crystal  case  functional  remark  d(O–O) [Å]  interatomic distance between bonded O and C atoms [Å]  d(H···A) of the H-bond accepted from O [Å]  vertical distance above the highest heavy atom of the adsorbate-free surface [Å]
(101) surface of α-cristobalite SiO2 with a single-silanol density of 4.9 nm⁻²  O atom (in CH3AlClO3; bonded to O and C; accepting an H bond from O) of the adsorbed product of the step O-AlMeCl* + O3 → O-AlCl(CH2-OOOH)* (earlier: AlMe2Cl monomer binds at O-H and loses Me as CH4), coverage 0.61 per nm²  r2SCAN+rVV10  the product may have lower forms  1.41  1.46  1.88  2.1